Computed values

Formula; Space group; System; Functional; Remark; Result
HfTa2Rh3Zn6; Cmm2; -; TM; doubtful: it includes the strain energy of another functional's geometry; E_f -0.31 eV/atom
Tl2MnSnCl6 (11-20); R-3; d_slab = 14.8 Å; HSE06; "not the ground state; doubtful: the result may have an error that comes from the set-up or the analysis"; highest spin moment of any atom 4.574 μ_B
Na2AgI3; C2/m; -; MACE-MPA-0 (machine-learned potential); -; "GH 7.60 GPa; Young's modulus E in the Hill approximation 20.03 GPa; ν (Hill average) 0.318; longitudinal sound velocity vl (polycrystalline) 2.515 km/s; shear sound speed (polycrystalline) 1.300 km/s; Debye temperature (elastic) 135.2 K"
HfRh6Si4; P-6m2; Ru substituting for Rh (5-fold site), 1 in 18; r2SCAN; -; density of states within about 0.4 eV of the Fermi energy 0.385 states/eV per atom
In3Ga5Se8; P3m1; Pb substituting for Ga (site 4 of 5), 1 in 15; rVV10; -; computed ε(lowest unoccupied) − ε(highest occupied) 0.000 eV
La2Sc; R32; (10-10) surface, 3.6 Å film; r2SCAN+SOC; -; computed band-gap energy 0.00 eV
CsCoF3; P6_3/mmc; -; r2SCAN+rVV10; -; highest spin moment of any atom 2.667 μ_B
RbMgSb; P4/nmm; -; r2SCAN; -; E_f -0.74 eV/atom
CaNi4Si2; I4/mcm; -; PBEsol; -; "C33 292.5 GPa; C44 36.38 GPa; ν (Hill average) 0.364; longitudinal sound velocity vl (polycrystalline) 6.043 km/s; shear sound speed (polycrystalline) 2.791 km/s; Debye temperature (elastic) 396.0 K"
CoAl2; P4/mmm; neutral interstitial N atom, periodic cell with 24 atoms; HSE06; -; density of states within about 0.4 eV of the Fermi energy 0.225 states/eV per atom
HfZr4TiN6; Pm; C atom occupying a N lattice site (next to 2 Ti and 4 Zr), 1/12 substitution; PBEsol+DMFT; -; "largest long-lived d-shell local moment in the paramagnetic state 0.094 μ_B; largest instantaneous d-shell moment m_inst 1.426 μ_B"
PdAu12Ag3; P4/mmm; neutral Pd interstitial, 32-atom cell; r2SCAN; -; density of states within about 0.4 eV of the Fermi energy 0.279 states/eV per atom
Au8Ag3In2; Cmmm; neutral interstitial H atom, 26-atom simulation cell, with respect to the elemental phases; rev-vdW-DF2; doubtful: it includes the strain energy of another functional's geometry; E_form 0.63 eV
ordered Mg0.2Zn0.4Hg0.4S0.6Se0.4; C2; -; PET-OMat-S (machine-learned potential); -; "shear sound speed (polycrystalline) 1.913 km/s; Debye temperature (elastic) 219.3 K"
ZrNiCuAl; P-6m2; -; MACE-MPA-0 (machine-learned potential); -; volume per atom 15.2 Å³ per atom
Li2Ni13Au5; I-4; two solute atoms far from each other; HSE12s; doubtful: the run may have ended in a false, metastable or unconverged electronic or spin state; "density of states within about 0.4 eV of the Fermi energy 0.237 states/eV per atom; spin polarization near EF -10.80 %; total spin magnetic moment of the cell 12.81 μ_B; highest spin moment of any atom 1.062 μ_B"